layer of (001)-oriented m-HfO<sub>2</sub> with an amorphous SiO<sub>2</sub> underlayer, Hf atom (bonded to 6 O at 2.00 to 2.18 Å; 2.5 Å from the defect's centre; 1.6 Å into the monoclinic HfO2 from the interface) at an O vacancy (charge 0; 0.2 Å into the monoclinic HfO2 from the interface) in a stack; PBEsol ΔSCF on HSE06 geometries (remark: atoms' shifts narrowly missed their lab check; one small model of the interface; the frozen core made Hf's shifts 21% too large in test molecules); change in the same atom's Hf 4f binding energy on introducing the defect: -0.32 eV; Hf 4f core-level shift in the initial-state approximation, with respect to the same atom in the absence of the defect: -0.33 eV; final-state component of the Hf 4f CLS vs. the same atom in the defect-free cell: 0.01 eV
monoclinic HfO2 (P21/c), N on O's site next to a vacancy of O, charge +3, on the O site with 3 Hf at 2.04 to 2.14 Å, atom: Hf with 5 O at 2.06 to 2.16 Å and 1 N at 2.15 Å, 2.2 Å from the defect; r2SCAN ΔSCF (remark: such values missed their lab check, which had only other elements; the frozen core may make Hf's shifts 10 to 20% too large); Hf 4f BE shift vs. pristine crystal: 0.47 eV; initial-state component of the hafnium 4f XPS chemical shift, referenced to the defect-free host: 0.57 eV; final-state term of the Hf 4f CLS (referenced to the defect-free bulk): -0.10 eV